Within HSE06, an O₂_i molecule in a-In-Ga-Zn-O at an In:Ga:Zn atomic ratio of 3:2:1 (at a void-edge site hosting molecular O₂ (S = 1) at q = 0, one O coordinated to In at 2.58 Å and the other to no metal) (remark: a learned potential made the glass; not checked against measurements, and a related check on crystals missed; one site in one model) is found to have an Ec − ε(0/−2) of 0.47 eV, an Ec − ε(0/−1) of 0.64 eV and an Ec − ε(−1/−2) of 0.29 eV.
Within HSE06, a missing N atom in wurtzite GaN (#186) (charge +2, spin 1/2, about C3v symmetry, nucleus: Ga with 4 N at 1.94 to 1.95 Å, 3.25 Å from the atom with the most spin) (remark: this charge is never the stable one; rough, as it's sensitive to the k-mesh; the isotropic part lacks core polarization) is found to have an A_iso(⁶⁹Ga) of 24.3 MHz and a ⁶⁹Ga anisotropic hyperfine parameter b (A∥ = a + 2b) of 0.83 MHz.
Within ωB97M-V/SMD//B3LYP-D4, nucleophilic attack by F⁻(aq) on the SiON model cluster Si(NHSiH₃)(OSiH₃)(OH)-NHSiH₃ with rupture of the Si–N bond (3 additional explicit H₂O, etchant at 1 mol L⁻¹, associative reaction path) (remark: this method missed its lab check; the change with temperature is unreliable; ωB97M-V's Si-N barriers are far below those from measured etch rates) is found to have a Gibbs energy of activation at 80 °C taken as the largest increase from the reactants or any preceding minimum of 80.5 kJ/mol and a base-10 logarithm of the per-bond Eyring rate in s⁻¹ at 80 °C and an etchant concentration of 1 mol L⁻¹ of 1.0.
A surface Ru atom (bonded to 9 Ru, and to Al of the adsorbate; level with the adsorbate-free surface's top heavy atom; one of 3 alike) beside reacted AlMe3 (split into CH3Al (on Ru) and 2 × CH3 (on Ru)) on pristine ruthenium (0001) substrate (adsorbate coverage of 0.99 per nm²) was studied in r2SCAN+rVV10 (remark: other products may be lower), where its min. Ru-Ru bond distance equals 2.59 Å, its longest Ru–Ru bond length equals 2.75 Å and its substrate–adsorbate bond distance d(Ru–Al) equals 2.51 Å.
Within HSE06 on r2SCAN geometries, an O atom (neighbours Ga at 1.91 Å (which has 4 O), Zn at 1.98 Å (4 O), Zn at 2.06 Å (4 O), In at 2.27 Å (5 O); 2.33 Å from the defect) at an O vacancy (charge +2; the missing O was bonded to 1 Ga and 2 Zn; nearest metals Zn at 2.2 Å, Ga at 2.3 Å, Zn at 2.5 Å, Zn at 3.1 Å and Ga at 3.7 Å) in low-density amorphous structure of InGaZnO₄ at 5.53 grams per cubic centimetre (remark: such values missed their lab check; a learned potential made the glass; the sign means little, as η is near 1) is found to have a NQCC C_Q for ¹⁷O of 1.79 MHz and an asymmetry ηQ of the quadrupole coupling tensor of 0.97.
Within HSE06 (partly with r2SCAN force constants) + T-matrix and Boltzmann transport, Ge incorporated on the Al sublattice in α-Al₂O₃ (q = -3, Ge relaxed off-site, no electron–phonon scattering, defect density 1e20 cm⁻³, isotropic average) (remark: the same calculation in r2SCAN missed its lab check on dopants that give free carriers; may not be converged in the phonon mesh) is found to have a lattice thermal conductivity κL at 300 K in the mass-only approximation for defect scattering of 32.4 W/(m·K).
Within PBE0-D3(BJ)//ωB97X-D3(BJ), the gas-phase oxidative addition TaHCp2 + H2 → TaH3Cp2 (remark: the same calculation in ωB97M-V missed its lab check on transition metals' reaction enthalpies; strong spin-orbit coupling is left out) is found to have an enthalpy of reaction at 298 K of -119.4 kJ/mol.
The initial uptake of tricarbonyl(trimethylenemethane)ruthenium after the inhibitor acetic acid (100 Pa; a layer with a one-molecule gap in each cell wherever it stays) on (100)-oriented Cu₂O carrying 5.6 OH/nm² in bridge sites (simulating copper's native oxide) relative to an amorphous SiO₂ substrate carrying 4.1 OH/nm² (10 Pa precursor partial pressure) was studied in transition-state theory on HSE06-D3(BJ)//r2SCAN+rVV10 (no better than guessing on published processes) (remark: r2SCAN+rVV10 missed its lab check on sticking probabilities; first steps on ideal surfaces, not a film's selectivity; one patch of a glass that a learned potential made; the limits are for a further step that takes 1 s or no time; the reference surface relaxed to a lower form; the slab has a lower form; this approach missed its lab check on selectivity; uptake on oxidised Cu is rough), where its lower-bound log₁₀ uptake-rate ratio, oxidised Cu/SiO₂, at 150 °C equals -8.6, its lower-bound log₁₀ uptake-rate ratio, oxidised Cu/SiO₂, at 250 °C equals -7.6, its upper estimate of the log10 relative uptake rate, surface-oxidized Cu versus SiO₂, at 150 °C equals -7.4 and its upper estimate of the log10 relative uptake rate, surface-oxidized Cu versus SiO₂, at 250 °C equals -3.5.
CCHCHCCHC adsorbed on Rh(111) precovered with 6.0 O per nm² (1.01 nm² cell) was studied in optB88-vdW//rev-vdW-DF2 (remark: the same calculation in rev-vdW-DF2 missed its lab check on clean surfaces), where its energy of formation from CH₄(g) and H₂(g) equals 7.42 eV and its adsorption energy difference from the bare surface (positive if weaker) equals 1.05 eV.
Sc at the coincidence interface of Al(111) with Ti-terminated TiN(111) (substituting for Al 3.6 Å from the interface plane, one solute atom per 0.90 nm², matched at 13:12 surface cells, rotated by 16.1°, TiN strained by -1.7% and -1.7%) was studied in r²SCAN (remark: not checked against measurements; an idealized interface, with no sites tried inside the TiN), where its segregation energy ΔE_seg from a bulk Al substitutional site (negative if bound) equals 0.15 eV.
the first activated complex formed when an aqueous OH⁻ ion breaks the silicon–oxygen bond of the SiO₂ model compound SiF₃-OSi(OH)₃ (3 further explicit waters, etchant at 1 mol/L, associative path; at this point: Si-O forms and H transfer) was studied in B3LYP-D4/C-PCM (remark: the vibrations don't confirm a saddle), where its Si–O_LG distance (LG: leaving group) equals 1.591 Å, its magnitude of the unstable-mode frequency equals 9 cm⁻¹, its interatomic distance r(Si-O) for the developing bond equals 2.382 Å and its angle between the forming bond and the leaving-group bond equals 85 °.
Within scalar-relativistic r2SCAN, the isolated neutral Ar–Pb diatomic system (lowest unrestricted SCF solution located) is found to have a ⟨S^2⟩ at 1.3 Å separation of 2.01, a ⟨S^2⟩ at 1.4 Å separation of 2.01, a ⟨S^2⟩ at 1.5 Å separation of 2.01, a ⟨S^2⟩ at 1.6 Å separation of 2.01, a ⟨S^2⟩ at 1.8 Å separation of 2.01 and a ⟨S^2⟩ at 2 Å separation of 2.01.
the reaction CHCHCHCHC* → CHCHCHC* + CH* on Ir(111) was studied in r2SCAN+rVV10//rev-vdW-DF2 (remark: the same calculation in rev-vdW-DF2 missed its lab check), where its activation energy from the adsorbed reactant equals 1.17 eV.
the reaction CH3CH2CH2CH3* → CH3CH2CH2CH2* + H* on Si-terminated C49-TiSi2(021) (axes a < c < b) was studied in optB88-vdW//rev-vdW-DF2 (remark: not checked against measurements), where its reaction energy at infinite separation of the adsorbed species equals -0.42 eV.
Within HSE06 on r2SCAN+rVV10 geometries, La in place of Hf paired with a vacancy of O at the 180° domain wall on (100) in polar orthorhombic (Pca21) HfO2 (with the tetragonal pattern reversed and the polar layers in register, charge +1, defect at (0, 0, 0) and (0.25, -0.25, 0.25) of the non-polar parent's cell, 3-fold O site, one defect per 51 Å² of wall) (remark: not checked against measurements; the defect's form is only metastable; uncorrected for its images' field, which can attract the wall) is found to have a magnitude of the defect energy difference between the two domains of 0.015 eV.
Within DD-PBE0 on HSE06 geometries, Fe incorporated on the Si sublattice in Si₂N₂O (#36) (Q = -2, S = 2, ~C1) is found to have a spin population summed over all Fe atoms of 3.65 electrons, a spin population summed over all N atoms of 0.19 electrons, a spin population summed over all O atoms of 0.10 electrons and a spin population summed over all Si atoms of 0.06 electrons.